{"formula": "Li4MnGeO6", "sg": "C2", "case": "temperature: 300, mass of: Ge, mass: 207.2", "xc": "Boltzmann equation in the hybrid HSE06, with Ge's mass set to 207.2", "mean frequency-normalised phonon broadening at room temperature from HSE06 Boltzmann transport with one element's atomic mass artificially changed [%]": 3.55, "relative coherence contribution to the lattice thermal conductivity at room temperature (BTE, HSE06, mass of one element modified) [%]": 9.65, "relative contribution of four-phonon processes to the scattering of heat-carrying modes at room temperature, from the HSE06 Boltzmann transport equation with the atomic mass of one element modified [%]": 9.2, "κL-weighted median phonon MFP at room temperature (HSE06 BTE, one element's atomic mass modified) [nm]": 36.5}
{"formula": "La4Zn2O", "sg": "I4/mmm", "xc": "r²SCAN", "r2SCAN resistivity of a square wire of width 8 nm at room temperature, including any spin-orbit correction [micro-ohm cm]": 82.5, "electron transport relaxation time τtr at room temperature (Drude model, r2SCAN, incl. any SOC correction) [fs]": 15.9, "ρph(77 K) from Ziman's formula (r2SCAN, with any SOC correction) [micro-ohm cm]": 10.47, "r2SCAN plasma energy including any spin-orbit correction [eV]": 2.42, "phonon-limited temperature coefficient of resistivity α (300 K) [% per K]": 0.349, "ratio of worst-direction to best-direction resistivity in r2SCAN, after any SOC correction": 1.12}
{"formula": "GdYV₂O₈", "sg": "I-4m2", "xc": "Boltzmann equation in r2SCAN+U", "remark": "without scattering by spins", "lattice thermal conductivity anisotropy κ_max/κ_min at room temperature (r2SCAN+U, BTE)": 1.20, "lattice thermal conductivity along the least conductive direction at room temperature (BTE, r2SCAN+U) [W/m-K]": 7.28, "average lattice thermal conductivity at room temperature from the Boltzmann transport equation with r2SCAN+U [W/m-K]": 7.77, "average lattice thermal conductivity at room temperature for a grain size of 20 nm (r2SCAN+U) [W/m-K]": 3.39}
{"formula": "olivine-type Ca₂GeO₄", "xc": "r2SCANh, of the electrons alone, at long wavelengths", "optical anisotropy Δn": 0.045, "refractive index": 1.701}
{"formula": "Zn4TeSe3", "sg": "I-42m", "xc": "r2SCAN+rVV10", "atomic volume [A^3/atom]": 23.8}
{"formula": "CdZn4Se5", "sg": "I-4", "xc": "r2SCAN+rVV10", "ΔHf [eV atom⁻¹]": -0.80}
{"formula": "Mg₂MnPd₅", "sg": "Pbam", "xc": "r²SCAN", "ρ_calc [g cm⁻³]": 8.66, "energy above the convex hull of competing phases [meV atom⁻¹]": 8, "cohesive energy (E_coh) [eV atom⁻¹]": 3.97, "total density of states (TDOS) at EF [per eV per atom]": 0.28}
{"formula": "Ca2Ta2O7", "sg": "C2/m", "xc": "DD-r2SCANH with spin-orbit coupling", "excess of the smallest direct bandgap over the fundamental bandgap at the DD-r2SCANH level [eV]": 0.15}
{"formula": "LaCrOS₂", "sg": "Pnma", "xc": "r²SCAN", "calculated energy band gap [eV]": 1.46}
{"formula": "Hf₃ZnN", "sg": "Pm-3m", "xc": "r2SCAN+rVV10, from the Fermi surface", "average Drude plasma frequency [eV]": 4.03}
{"formula": "HfTe₃", "sg": "P2₁/m", "xc": "optB86b-vdW", "ρ_calc [g cm⁻³]": 8.11, "energy above the convex hull of competing phases [meV atom⁻¹]": -7, "total density of states (TDOS) at EF [per eV per atom]": 0.33}
{"formula": "W4Mo3", "sg": "I4/mmm", "xc": "r²SCAN", "phonon-limited resistivity at room temperature along the most conductive direction (r2SCAN) [micro-ohm cm]": 6.30}
{"formula": "Ti₄GaC₃ MAX phase", "xc": "r²SCAN", "bandwidth of hyperbolic dispersion [eV]": 0.00, "chroma √(a*² + b*²)": 5, "L*": 76.6, "a* value": 2, "CIELAB yellow-blue coordinate b*": 5, "minimum plasma frequency over polarization directions [eV]": 1.63}
{"formula": "Sr₂Pd₂Au₁₅", "sg": "R-3m", "xc": "r²SCAN", "ħω_p (r²SCAN) [eV]": 5.41, "r2SCAN square-wire resistivity ρ (w = 8 nm, T = 300 K) [micro-ohm cm]": 20.0, "phonon-limited resistivity at 77 K from the Ziman formula (r2SCAN) [micro-ohm cm]": 2.97, "Drude mean free time of electrons at room temperature from the r2SCAN functional [fs]": 13.0, "temperature coefficient of the phonon-limited resistivity at room temperature in r2SCAN [% per K]": 0.339, "ρ_max/ρ_min over crystal directions": 1.89}
{"formula": "Ag2CdSnTe3S", "sg": "Cm", "xc": "Boltzmann equation in the hybrid HSE06", "κC/(κP + κC) at room temperature (phonon BTE, HSE06) [%]": 6.30, "κph anisotropy ratio (max/min, 300 K, HSE06-BTE)": 1.21, "lattice contribution to the thermal conductivity at room temperature, minimized over direction (Boltzmann equation, HSE06 hybrid functional) [W/m-K]": 1.11, "mean relative phonon linewidth at room temperature (BTE, HSE06) [%]": 5.36, "HSE06 lattice thermal conductivity κ_lat at room temperature, averaged over x, y and z [W/m-K]": 1.2}
{"formula": "Ta2Ni9Cu", "sg": "C2/m", "xc": "r2SCAN, for the best-conducting or the mean polarisation", "remark": "above a zero of ε1 at 2.35 eV that is too damped to count", "energy of the first plasmon for the polarisation of highest conductivity or averaged over polarisations [eV]": 12.23}
{"formula": "zinc-blende GaSb", "sg": "F-43m", "case": "temperature: 300", "xc": "HSE", "HSE06 lattice thermal conductivity κ_lat in the c direction at room temperature from the phonon Boltzmann equation [W/m-K]": 39.48, "ΔκL/κL from natural to isotopically pure composition (HSE06, 300 K) [%]": 2.46, "experiment": "thermal conductivity 33 W/(m K) (zincblende, 298 K)"}
{"formula": "SmAg₂Zn₃(11-21) slab", "sg": "P6/mmm", "xc": "r²SCAN", "specific surface energy [J/m^2]": 1.19}
{"formula": "Ba2La2O5", "sg": "Cmce", "xc": "r²SCAN", "BTE-calculated LTC along the a axis at room temperature using r2SCAN [W/m-K]": 1.94, "phonon thermal conductivity along b at room temperature from r²SCAN Boltzmann transport calculations [W/m-K]": 1.53, "c-axis lattice thermal conductivity at room temperature from the Boltzmann transport equation with r2SCAN [W/m-K]": 1.82, "Λ50 at room temperature (phonon BTE, r2SCAN) [nm]": 5.2, "isotope-pure κph at room temperature, averaged over directions (BTE, r2SCAN) [W/m-K]": 1.76, "proportion of heat-carrying phonon scattering due to four-phonon interactions in an r2SCAN BTE calculation at room temperature [%]": 11.8}
{"formula": "ZnGaAsS", "sg": "R3m", "xc": "AMSET without the carriers' screening of phonons (r2SCAN's bands fitted to HSE06's, with spin-orbit coupling)", "μn at 600 K from AMSET [cm²/(V s)]": 227, "maximum n-type power factor at 600 K (AMSET) [μW/(cm K²)]": 6.0, "n-type Seebeck coefficient S (10¹⁹ cm⁻³, 600 K, AMSET) [μV/K]": -158, "ZT at optimal n-type doping (T = 600 K, assumed κL)": 0.29, "AMSET electron mobility along the second-best axis at 600 K [cm²/(V s)]": 226, "intrinsic electron–polar-phonon scattering rate at 600 K [per ps]": 45.6}
{"formula": "Zr₃AsTe₃", "sg": "R3m", "xc": "r2SCAN+rVV10", "compression modulus [GPa]": 48}
{"formula": "V₃P", "sg": "P4₂/n", "xc": "r²SCAN", "signed spin polarisation of the current (majority +, minority −) [%]": 0.00, "smallest principal plasma frequency [eV]": 1.73, "plasma frequency maximized over polarization directions [eV]": 1.81, "product of bulk resistivity and electron mean free path [10⁻¹⁶ Ω m²]": 25.9, "product of bulk resistivity and mean free path along the most favourable axis [10⁻¹⁶ Ω m²]": 24.8, "worst-axis ρλ product [10⁻¹⁶ Ω m²]": 28.4}
{"formula": "Ti₃C₂", "sg": "P-3m1", "xc": "r²SCAN", "net magnetization [μB/atom]": 0.00}
{"formula": "Ca₃Fe₂Re₂O₁₂", "sg": "P1", "xc": "r2SCAN+U", "maximum magnetic moment on an individual atom [μ_B]": 3.52, "Js [T]": 0.00, "energy advantage of parallel spin alignment over the best alternative arrangement [meV per magnetic atom]": -6}